DFT results

Be and Si co-doped wurtzite GaN (4.17% and 4.17% of cation sites, respectively), stress-free, one Ga44Be2Si2N48 SQS, most favourable unconstrained ferroelectric reversal path identified in a cell of 48 f.u. by r²SCAN+rVV10 (remark: not checked against measurements) -> barrier height for polarization switching 117.8 meV per formula unit
Mg and Hf co-doped wurtzite GaN (16.7% and 16.7% of cation sites, respectively), film orientation (0001), biaxial strain +2%, one Ga32Mg8Hf8N48 SQS, switching path: uniform, via layered hexagonal by DFT-r2SCAN (remark: not checked against measurements) -> barrier height for polarization switching 251.9 meV per formula unit, energy of the switched state relative to the initial state, with the dopant sites unchanged -0.4 meV per formula unit, ferroelectric polarization Ps along c, half of the total reversal 2P_s 110.9 μC cm⁻²
lanthanum-doped ZrO2 in the polar Pca2_1 phase, La on 6.25% of cation sites with compensating V_O on 1.56% of O sites, ε = -1% (biaxial), (001) film, Zr30La2O63 SQS supercell, uniform P reversal, oxygen moving across the cation planes via a Pbcm structure by DFT-r2SCAN (remark: not checked against measurements) -> barrier height for polarization switching 131.2 meV per formula unit, energy of the switched state relative to the initial state, with the dopant sites unchanged 5.0 meV per formula unit, ferroelectric polarization Ps along c, half of the total reversal 2P_s 65.7 μC cm⁻²
noncentrosymmetric orthorhombic Pca2₁ polymorph of Hf0.5Zr0.5O2, ε = -2% (biaxial), (101) film, Hf16Zr16O64 SQS supercell, uniform P reversal, spacer and polar layers trading places by r²SCAN+rVV10 (remark: not checked against measurements) -> barrier height for polarization switching 47.8 meV per formula unit, ferroelectric polarization Ps along c, half of the total reversal 2P_s 58.2 μC cm⁻², Ps (⊥ film plane) 42.7 μC cm⁻²
noncentrosymmetric orthorhombic Pca2₁ polymorph of ZrO2, (101)-oriented film under -2% epitaxial (biaxial) strain, coherent polarization switching through the tetragonal phase by r²SCAN+rVV10 (remark: not checked against measurements) -> barrier height for polarization switching 44.1 meV per formula unit, ferroelectric polarization Ps along c, half of the total reversal 2P_s 58.5 μC cm⁻², Ps (⊥ film plane) 43.0 μC cm⁻²
Ca and Ti co-doped wurtzite AlN (8.33% and 8.33% of cation sites, respectively), film orientation (0001), biaxial strain -2%, one Al40Ca4Ti4N48 SQS, switching path: uniform, via layered hexagonal by r²SCAN+rVV10 (remark: not checked against measurements) -> barrier height for polarization switching 525.8 meV per formula unit, energy of the switched state relative to the initial state, with the dopant sites unchanged 14.7 meV per formula unit, ferroelectric polarization Ps along c, half of the total reversal 2P_s 136.8 μC cm⁻²
Si-doped wurtzite AlN with Si on 6.25% of cation sites and charge-compensating vacancies on 2.08% of cation sites, (0001) film biaxially strained by +3%, one Al44Si3N48 SQS, P reversal in 48 f.u., lowest path found, path unconstrained by DFT (LDA) (remark: not checked against measurements) -> barrier height for polarization switching 60.2 meV per formula unit
cerium-doped ZrO2 in the polar Pca2_1 phase, Ce on 12.5% of cation sites, ε = -2% (biaxial), (111) film, Zr28Ce4O64 SQS supercell, uniform P reversal, oxygen moving across the cation planes via a Pbcm structure by DFT (LDA) (remark: not checked against measurements) -> barrier height for polarization switching 124.1 meV per formula unit, energy of the switched state relative to the initial state, with the dopant sites unchanged 7.5 meV per formula unit, ferroelectric polarization Ps along c, half of the total reversal 2P_s 71.4 μC cm⁻²